| crystal | system | theory | remark | Ti 2p3/2 binding energy shift relative to the substrate peak [eV] | Ti 2p3/2 CLS in the initial-state approximation, relative to the substrate peak [eV] | final-state component of the Ti 2p3/2 CLS (referenced to the substrate line) [eV] |
|---|---|---|---|---|---|---|
| bare TiN(100) surface | surface Ti atom (bonded to 5 N, and to N of the adsorbate; 0.1 Å below the adsorbate-free surface's top heavy atom; one of 2 alike) beside intact adsorbed SiH(NMe2)3, areal coverage of 0.86 per square nanometer | r2SCAN ΔSCF on r2SCAN+rVV10 geometries | its lab check passed, but had no case like this | 0.02 | 0.07 | -0.05 |